an O vacancy holding two H in amorphous InGaZnO4 of low density (5.24 g/cm³), mean over sites / HISS + transition-state theory with r2SCAN prefactors (remark: a learned potential made the glass; not checked against measurements) / decimal logarithm of the per-second rate of the lowest-barrier step from two metal-bonded H to H2 at 100 °C, charge 0 -7.3 / decimal logarithm of the per-second rate of the lowest-barrier step from two metal-bonded H to H2 at 250 °C, charge 0 -1.5 / decimal logarithm of the per-second rate of the lowest-barrier step from two metal-bonded H to H2 at 400 °C, charge 0 1.8